Computed values

Compound; Symmetry; Functional; Result
FrGdTe2 (francium gadolinium telluride); R-3m, no. 166; r2SCAN+rVV10; "closest Gd–Te contact distance 3.13 angstrom; closest Fr–Te contact distance 3.85 angstrom"
Rh9Ir2Pd intermetallic; P4/mmm, no. 123; r²SCAN; calculated Eg^SOC 0.00 eV
ScMg5In6 intermetallic; Immm, no. 71; r²SCAN; V/N 22.4 Å³ per atom
LaIrGa2Al4 intermetallic; P4/mmm, no. 123; r²SCAN; "real permittivity ε′ at 633 nm -1.2; imaginary dielectric function ε2(633 nm) 17"
CaMoF5 (calcium molybdenum fluoride); P21/c, no. 14; r2SCAN+U; "molybdenum 4d occupation number per atom 3.8; occupied Mo 4d band center relative to the valence band maximum -2.59 eV; fluorine 2p occupation number per atom 5.7; occupied F 2p band center relative to the valence band maximum -4.44 eV"
Sc6NiSn2; P-62m; r²SCAN; "unscreened intraband plasma energy 3.10 eV; minimum unscreened ħω_p over polarizations 1.48 eV; lowest plasmon energy 14.11 eV; αs (opaque sample) 50 %; fraction of daylight transmitted by a 10-nm-thick film 32 %; hyperbolic bandwidth 0.00 eV"
Zr5Zn4Si4 (zirconium zinc silicide); I4/m, no. 87; r²SCAN; formation enthalpy -0.64 eV/atom
BaSbO(BO3); Pnma; r²SCAN; "barium 5p occupation number per atom 5.9; occupied Ba 5p band center relative to the valence band maximum -10.62 eV; antimony 5s occupation number per atom 1.5; occupied Sb 5s band center relative to the valence band maximum -5.92 eV; antimony 5p occupation number per atom 1.6; occupied Sb 5p band center relative to the valence band maximum -2.87 eV"